Crystal  Space group  Method  Result
MnCuKSe3  P2_1/m  DFT (r2SCAN)  resistivity times mean free path along worst axis 321 ×10⁻¹⁶ Ω m²; spin polarisation of current 59 %
AlWGe  Fdd2  DFT (r2SCAN)  resistivity times mean free path along worst axis 17.8 ×10⁻¹⁶ Ω m²
Ti2MoCo6Ni3  R3m  DFT (r2SCAN)  resistivity times mean free path along worst axis 39.8 ×10⁻¹⁶ Ω m²; spin polarisation of current -16 %
PtRh2Mg8  C2/m  DFT (r2SCAN)  resistivity times mean free path along worst axis 16.1 ×10⁻¹⁶ Ω m²
PdSr6P  C2/m  r2SCAN+rVV10  resistivity times mean free path along worst axis 71.9 ×10⁻¹⁶ Ω m²; spin polarisation of current -23 %
Ni4LaBaSi2  P-6m2  DFT (r2SCAN)  resistivity times mean free path along worst axis 76.3 ×10⁻¹⁶ Ω m²
Sn4Au3RhSr2  P-4m2  DFT (r2SCAN)  resistivity times mean free path along worst axis 43.4 ×10⁻¹⁶ Ω m²
CuFe2Ge2  Pmma  DFT (r2SCAN)  resistivity times mean free path along worst axis 38.6 ×10⁻¹⁶ Ω m²